{"compound": "Ir4SnSb3", "space_group": "Pmmn", "system": "(102) surface", "method": "DFT (r2SCAN)", "work function [eV]": 4.76}
{"compound": "Hf5N5O2", "space_group": "C2/m, no. 12", "system": "(31-3) surface", "method": "DFT (r2SCAN)", "work function [eV]": 2.69}
{"compound": "Ge2MnVZr2", "space_group": "P-4m2, no. 115", "system": "(112) surface", "method": "DFT (r2SCAN)", "work function [eV]": 3.91}
{"compound": "C8Ge2W2Zr7", "space_group": "P6_3/mmc, no. 194", "system": "(0001) surface", "method": "DFT (LDA)", "work function [eV]": 5.65}
{"compound": "AcGeIn", "space_group": "Cmcm, no. 63", "system": "(151) surface", "method": "DFT (r2SCAN)", "work function [eV]": 3.02}
{"compound": "half-Heusler MgNiSb", "space_group": "F-43m", "system": "(100) surface, no spin", "method": "r2SCAN+rVV10", "work function [eV]": 4.09}
{"compound": "FeGaNb4", "space_group": "P4/mcc, no. 124", "system": "(111) surface", "method": "DFT (r2SCAN)", "work function [eV]": 4.07}
{"compound": "Al2NiPt6", "space_group": "Fmmm, no. 69", "system": "(010) surface", "method": "DFT (r2SCAN)", "work function [eV]": 5.32}
{"compound": "YHfTaB6", "space_group": "P-6m2", "system": "(11-21) surface", "method": "DFT (r2SCAN)", "work function [eV]": 3.84}
{"compound": "Hf8C2O", "space_group": "C2/m", "system": "(001) surface", "method": "DFT (r2SCAN)", "work function [eV]": 4.00}
{"compound": "LiTiTa2N4", "space_group": "P-3m1", "system": "(0001) surface", "method": "DFT (r2SCAN)", "work function [eV]": 2.27}
{"compound": "Ba3O6Zr2", "space_group": "I4/mmm, no. 139", "system": "(001) surface", "method": "DFT (r2SCAN)", "work function [eV]": 2.03}
{"compound": "Ta3W", "space_group": "Immm, no. 71", "system": "(112) surface", "method": "DFT (r2SCAN)", "work function [eV]": 4.83}
{"compound": "FeMn3Nb4", "space_group": "Im-3m, no. 229", "system": "(211) surface", "method": "DFT (r2SCAN)", "work function [eV]": 4.00}
{"compound": "CsN5Zr4", "space_group": "P6_3/mmc, no. 194", "system": "(0001) surface", "method": "r2SCAN+rVV10", "work function [eV]": 2.28}
{"compound": "Bi3OTl5", "space_group": "I4/mcm, no. 140", "system": "(110) surface", "method": "r2SCAN+rVV10", "work function [eV]": 3.73}